First-principles data

## ZrH in P42/mmc, on the lattice of TiH
DFT (PBE) results
near-Fermi-level density of states (DOS, window half-width ≈ 0.2 eV): 0.456 states/eV per atom
average Fermi velocity: 4.535 10⁵ m/s

## TiTaN2 in #44, biaxial ε∥ = +3%, (010) plane
SCAN results
near-Fermi-level density of states (DOS, window half-width ≈ 0.2 eV): 0.702 states/eV per atom
average Fermi velocity: 2.398 10⁵ m/s

## RuPbP2 in #160, 4 GPa
DFT (PBE) results
near-Fermi-level density of states (DOS, window half-width ≈ 0.2 eV): 0.628 states/eV per atom
average Fermi velocity: 4.703 10⁵ m/s

## AlAgPtCo in #99
SCAN results
near-Fermi-level density of states (DOS, window half-width ≈ 0.2 eV): 0.523 states/eV per atom
average Fermi velocity: 3.938 10⁵ m/s
near-EF spin polarization: -36.90 %
max. atomic spin moment ms: 1.560 μB